Simulation summary

HSE06 run on SrRhGe3 [I4mm], point defect Ge(Rh)^0, simulation box of 25 atoms finished: density of states within about 0.4 eV of the Fermi level = 0.273 states/eV per atom
r²SCAN+SOC run on Ti3C2O [C2/m], point defect Sn(Ti) (site 1 of 2), 1-in-18 replacement finished: density of states within about 0.4 eV of the Fermi level = 0.332 states/eV per atom